Calculated properties

WC-type NbN, (112̄0) surface plane, d_slab = 8.9 Å | LDA (remark: doubtful: it includes the strain energy of another functional's geometry) | E_surf 3.49 J m⁻²
ZrTi3Si8 [Amm2], As substituting for Si (next to 2 Si, 4 Ti and 2 Zr), 1 in 24 | LDA (remark: doubtful: it includes the strain energy of another functional's geometry) | substitution energy E_sub 0.32 eV
NaSb [P2₁/c], (001) surface plane, d_slab = 11.0 Å | PBEsol | mean nearest-neighbour distance 3.024 Å | geometric slab thickness excluding atomic radii 9.522 Å | min. internuclear distance 2.861 Å
SnGeSeTe [P21/m] | rev-vdW-DF2 | calculated direct band gap 0.453 eV
TaMnGe₄ [C2/m], (100) surface plane, d_slab = 12.2 Å | LDA | mean nearest-neighbour distance 2.549 Å | geometric slab thickness excluding atomic radii 10.93 Å | min. internuclear distance 2.453 Å
Sn₆MgZnO₈, isolated sheet | r2SCAN (remark: doubtful: it includes the strain energy of another functional's geometry) | mixing energy relative to isostructural Sn₃ZnO₄ and Sn₃MgO₄ sheets 0.603 meV per atom
BaSi2, (11-20) film, about 10 Å thick | PBE | density of states within about 0.2 eV of the Fermi energy 0.315 states/eV per atom
Ti₅AlI₂ [I4/mmm], isolated sheet, 2L | PBE+D3(BJ) | energy of cleavage 0.44 J m⁻²
In₂NAs [R3m], (112̄0) surface plane, d_slab = 3.9 Å | LDA (remark: doubtful: it includes the strain energy of another functional's geometry) | E_surf 0.47 J m⁻²
V2WTi [Fm-3m] | PBEsol | density of states within about 0.2 eV of the Fermi energy 1.679 states/eV per atom | average Fermi velocity 3.776 10⁵ m/s
Hf₂ZrC₃ [P3̄m1], (101̄0) surface plane, d_slab = 5.7 Å | optB88-vdW | density of states within about 0.2 eV of the Fermi energy 0.686 states/eV per atom
W₂MoS₆, isolated sheet | PBE | IP 5.65 eV
HgZnBiBr [P3m1], (112̄0) surface plane, d_slab = 4.7 Å | PBE+D3(BJ) (remark: doubtful: it includes the strain energy of another functional's geometry) | E_surf 0.17 J m⁻²
zincblende SiGe [F4̄3m] | PET-OMAD-S (machine-learned potential) | volume 21.2 A^3/atom
1T-TiTe2 [P-3m1], sheet, 1 layer | r²SCAN+D3(BJ)-ATM | density of states within about 0.2 eV of the Fermi energy 0.385 states/eV per atom
tetragonal GeO₂, (001) surface plane, d_slab = 7.2 Å | AM05 (remark: doubtful: it includes the strain energy of another functional's geometry) | E_surf 2.19 J m⁻²